First-principles data

nonpolar o-phase (Pbcn) ZrO$_2$ (011) film with 12 layers of metal ions and vacuum on both sides, indices based on a 5.0 × 5.6 × 5.2 Å unit cell, bare surfaces by r2SCAN+rVV10 (remark: not checked against measurements; the Pbcn crystal isn't quite a minimum; it may have no barrier to the lower form; only metastable) → surface stress along the 5.03 Å cell edge (tensile positive) 0.59 N/m, transverse surface stress (90° to the 5.03 Å cell axis, tensile > 0) -0.89 N/m, absolute shear surface stress along the 5.03 Å lattice vector 0.29 N/m